DFT results

Crystal	Symmetry	System	Theory	Remark	Result
aqueous [VOF2(H2O)3]⁺	-	distorted octahedral, singlet	ωB97M-V/SMD//B3LYP-D4 with no outer waters	-	intrinsic atomic orbital (IAO) charge of the V atom 1.60 e; mean IAO charge of the coordinated fluorine atoms -0.45 e; average net charge per water ligand from IAO population analysis 0.20 e; O(oxo) IAO charge -0.30 e; intrinsic atomic orbital (IAO) charge of the most positive hydrogen 0.457 e
amorphous InGaZnO4 with 6.9×10¹⁴ OH/cm²	-	reaction O-H* + Ru(tmm)(CO)3 → O-Ru(CO)3(tmm·H)* (Ru(tmm)(CO)3 = tricarbonyl(trimethylenemethane)ruthenium) at a full inhibitor layer of butanethiol (bound by BuSH + OH* → C4H9S* + H2O; 5.2 per nm²), less one molecule per cell,, 1.16 nm² surface unit cell	r2SCAN+rVV10	not checked against measurements; one patch of a glass that a learned potential made; the slab has a lower form	energy change of reaction from isolated reactants to adsorbed products 1.92 eV
C at the Σ9 (221)[1-10] symmetric tilt grain boundary in fcc Ir	-	interstitial, 1.13 solute atoms per nm²	r²SCAN	-	nearest-neighbour C–Ir spacing (minimum) 2.02 Å; Q_Bader of solute C -0.55 e; extra boundary-normal displacement of the grains compared with the clean boundary (positive = expansion) 0.04 Å
Dy-substituted anatase TiO2 with 2 Dy on the Ti sublattice and 1 vacancy on the O sublattice per 16 f.u.	-	lowest-energy configuration found, zero stress, space group P1	r2SCAN+rVV10	not checked against measurements; the anatase cell is probably only metastable; 4f levels left out	O character of the VBM 0.95; CBM Ti fraction 0.96
TiN(001)/HfO2(010)/TiN(001) heterostructure with HfO2 in the monoclinic phase	-	O atom (bonded to 3 Hf at 2.02 to 2.09 Å; 2.5 Å from the defect's centre; 4.3 Å into the monoclinic HfO2(010) from the electrode's outer plane) at interstitial O (2.1 Å into the monoclinic HfO2(010) from the electrode's outer plane) in a stack	r2SCAN ΔSCF	atoms' shifts narrowly missed their lab check; one small model of the interface; the stack has a lower, rebuilt form; includes a wider rearrangement of the stack; atoms move off their sites; the shift's zero is unsure by a few tenths of an eV	O 1s core-level binding-energy shift ΔEB from the mean peak position 3 to 5.5 Å from the metal in monoclinic HfO2(010) with the defect absent -0.42 eV
reaction MoH2(EtCp)2* → MoH(EtCp)2* + H* on Mo(110)	-	-	optB88-vdW//rev-vdW-DF2	this method puts whole depositions too far uphill	energy change of the surface reaction, each species adsorbed on its own -0.23 eV
[SnF4]²⁻(aq)	-	seesaw-shaped, spin multiplicity 1	ωB97M-V/SMD//B3LYP-D4 with no outer waters	-	intrinsic atomic orbital (IAO) charge of the Sn atom 1.09 e; mean IAO charge of the coordinated fluorine atoms -0.77 e
amorphous In-Ga-Zn oxide (In:Ga:Zn = 1:3:2)	-	In atom (neighbours O at 2.08, 2.17, 2.21, 2.23, 2.28 and 2.37 Å; nearest metal Zn at 3.11 Å; 6.29 Å from the defect) at an O vacancy holding one H (charge 0; as H on metal; the missing O was bonded to 3 Ga; nearest metals Ga at 1.9 Å, Ga at 1.9 Å, Ga at 2.5 Å, Ga at 3.3 Å and Ga at 3.3 Å)	HSE06 on r2SCAN geometries	not checked against measurements; a learned potential made the glass; this method's Ga and In couplings were 30 to 70% too small in two measured radicals; the isotropic part lacks core polarization; this form is never the stable one in HSE06	isotropic part of the ¹¹⁵In hyperfine tensor 44.2 MHz; principal value of A(¹¹⁵In) with the smallest magnitude 43.4 MHz; ¹¹⁵In HFCC (intermediate-magnitude principal component) 43.9 MHz; largest-magnitude eigenvalue of the In-115 hyperfine matrix 45.4 MHz
isolated neutral Zn–Zn diatomic system	-	vs. Ecm, classical scattering on the repulsive part of V(r), lowest state found	scalar-relativistic MP2	not checked against measurements	transport cross section at 100 eV 3.63 Å²
amorphous multicomponent oxide with In, Ga and Zn cations in a mole ratio of 3:2:1	-	O atom (bonded to 2 Ga and 1 Zn; 3.37 Å from the defect) at an O vacancy holding one H (charge +1; as H on metal; the missing O was bonded to 2 In and 2 Ga; nearest metals In at 2.0 Å, Ga at 2.3 Å, In at 2.3 Å, Ga at 2.4 Å and In at 2.9 Å)	LAK on r2SCAN geometries	such values missed their lab check; a learned potential made the glass; the sign means little, as η is near 1	C_Q(¹⁷O) 3.81 MHz
2H-WS2 (P63/mmc) with Br on 1% of the S sites (3.7×10²⁰ cm⁻³)	-	bulk layered crystal, periodic array of neutral dopants, at the undoped r2SCAN+rVV10 lattice, no spin-orbit coupling	LAK on r2SCAN+rVV10 geometries	not checked against measurements; its carriers are neither clearly free nor bound	theoretical mean in-gap impurity-band position ⟨EIB⟩ − E_VBM (majority spin) 1.15 eV; theoretical E_bottom(in-gap impurity band, majority spin) − EV 1.07 eV; theoretical top of the majority-spin in-gap impurity band relative to the VBM 1.19 eV; proportion of majority-spin in-gap impurity band states occupied by electrons 48 %; projection of the spin-up (majority) in-gap impurity band onto the Br atom 7 %; contribution of the atoms neighboring Br to the majority-spin in-gap impurity band 49 %
layered hexagonal AlN alloyed with B (6.25% of the cation sublattice), flat layers imposed	-	no applied stress, one SQS realization with cell contents Al45B3N48	PBEsol	not checked against measurements	energy referenced to the wurtzite polymorph 235.6 meV per formula unit
an interstitial O2 molecule in amorphous In-Zn oxide (In:Zn = 1:3)	-	at a site beside a void where it rests at charge 0 as a triplet O2 molecule, with O bonded to no metal, and O bonded to Zn at 2.30 Å	HISS	a learned potential made the glass; not checked against measurements, and a related check on crystals missed; one site in one model	effective correlation energy U 0.15 eV
bare AlN(10-10) surface	-	surface N atom (bonded to 3 Al, and to Zr of the adsorbate; level with the adsorbate-free surface's top heavy atom; one of 2 alike) beside intact adsorbed ZrCl4, 1.08 nm⁻² coverage	r2SCAN+rVV10	-	length of the shortest nitrogen–aluminum bond 1.88 Å; distance from N to its farthest bonded Al neighbor 1.95 Å; N–Zr bond length to the adsorbate 2.09 Å
Al3Nb	I4/mmm, no. 139	O atoms randomly occupying interstitial sites, D0_22 phase, defect concentration 3.1 per 100 lattice sites	PBEsol	-	typical dNN(O–O) 5.64 Å; typical shortest O–Nb distance for each O atom 2.17 Å; typical shortest O–Al distance for each O atom 1.94 Å; typical dNN(Nb–Nb) 3.82 Å; typical shortest Nb–Al distance for each Nb atom 2.70 Å; typical dNN(Al–Al) 2.70 Å
Dy-doped antipolar orthorhombic Pbca HfO2 with 18.8% Dy on the cation sites and 4.69% charge-compensating O vacancies on the O sites	-	no applied stress, one SQS realization with cell contents Hf26Dy6O61	PBEsol	not checked against measurements; a more distorted form of the stress-free antipolar phase is lower; 4f levels left out	theoretical band gap (counting any defect levels) 3.95 eV